DFT results

## reaction Ru(tmm)(CO)* → Ru(tmm)* + CO* on Al-terminated RuAl(100), tmm: trimethylenemethane
rev-vdW-DF2 results
breaking Ru-C bond distance at the TS: 2.44 angstrom
magnitude of the imaginary frequency at the transition state in the rigid-slab approximation: 27 1/cm
total net Bader charge of the adsorbed species in the TS geometry: -2.19 e
zero-point energy contribution to the forward activation barrier: 0.00 eV

## reaction Ru(PhEt)(chd)* → Ru(chd)* + PhEt* on Ru(10-15), PhEt: ethylbenzene, chd: 1,3-cyclohexadiene
rev-vdW-DF2 results
remark: the barrier may be too low, as DFT didn't follow the whole path
breaking Ru-C bond distance at the TS: 3.17 angstrom
magnitude of the imaginary frequency at the transition state in the rigid-slab approximation: 55 1/cm
total net Bader charge of the adsorbed species in the TS geometry: -0.63 e
zero-point energy contribution to the forward activation barrier: 0.00 eV